DFT results

monoclinic O5 Sn1 W1 (Pm), +1.2% uniaxial strain along [100] | DFT (PBEsol) | longest distance from Sn to its first shell of neighbours 2.180 Å | mean transverse strain -0.223 %
orthorhombic ordered Sn0.125Ge0.125Si0.75 (Amm2), -0.8% uniaxial strain along [010] | r2SCAN meta-GGA | longest distance from Sn to its first shell of neighbours 2.530 Å | mean transverse strain 0.164 %
monoclinic Al2 Ga2 O8 Sn1 (C2/m), +2% uniaxial strain along [001] | DFT (PBE) | longest distance from Sn to its first shell of neighbours 2.098 Å | mean transverse strain -0.677 %
monoclinic Ag1 Cu1 In1 Sn1 (Pm), at 0.5 GPa | DFT (PBE) | longest distance from Sn to its first shell of neighbours 3.319 Å | change in volume -0.855 %